Calculated properties

Formula & Space group & Functional & Result \\
\hline
orthorhombic tin dioxide & #44 & HSE06 hybrid DFT & net magnetization 0.0 Bohr magnetons per atom \\
Na2PbP4O12 & Cmme & r2SCAN meta-GGA & theoretical energy gap 4.9 eV \\